Calculated properties

Compound & Space group & Theory & Remark & Total magnetic moment per atom [μB per atom] \\
\hline
LiZn2AlS4 & Pc & r2SCAN+rVV10 & - & 0.00 \\
orthorhombic barium platinate & Pbca & r2SCAN & - & 0.00 \\
PbTi14Sn4TcO40 & P-1 & r2SCAN & - & 0.00 \\
orthorhombic GaTa$_3$B & #63 & r2SCAN & - & 0.00 \\
Cs2AsSe2 & C2/m & HSE06+D3 & - & 0.00 \\
trigonal Al$_2$InF$_9$ & #150 & r2SCAN & - & 0.00 \\
orthorhombic RhBa$_2$HO$_2$ & #71 & r2SCAN & - & 0.04 \\
cubic V$_{26}$Pa & #229 & r2SCAN & the magnetic order is undecided & 0.00 \\
Pt3Sc2Te3 & Imm2 & r2SCAN & - & 0.00 \\
rhombohedral AlGaSr$_2$ & #160 & r2SCAN+rVV10 & - & 0.00 \\
orthorhombic Zn$_{12}$Sr & #46 & r2SCAN & - & 0.00 \\
orthorhombic TlLiNa$_2$P$_2$O$_7$ & #20 & r2SCAN+rVV10 & - & 0.00 \\
trigonal ScTe$_2$ & #164 & rVV10 & - & 0.00 \\
Sc2Ti19Al39 & Pmmm & r2SCAN & - & 0.05 \\
cubic AlRb$_2$BO$_4$ & #216 & r2SCAN & - & 0.00 \\
triclinic V$_4$Al$_3$NiO$_{16}$ & #1 & r2SCAN+U & the magnetic order is undecided & 0.01 \\
WZn2Ga & P4/mmm & r2SCAN & the magnetic order is undecided & 0.00 \\
Ru2GaAlSi & I4mm & r2SCAN & - & 0.00 \\
rhombohedral CoHPO$_3$ & #148 & r2SCAN+U+rVV10 & the magnetic order is undecided & 0.00 \\
monoclinic Sr$_3$SnO$_6$ & #14 & r2SCAN & - & 0.00 \\
triclinic MoAlHg$_2$Mg$_8$Te$_{12}$ & #1 & r2SCAN+rVV10 & - & 0.00 \\
trigonal Pb$_2$Ti$_6$O & #164 & r2SCAN & the magnetic order is undecided & 0.00 \\
trigonal Mo$_3$CH$_3$ & #156 & r2SCAN & - & 0.00 \\
rhombohedral Ti$_4$NiMg$_3$N$_8$ & #166 & r2SCAN & - & 0.00 \\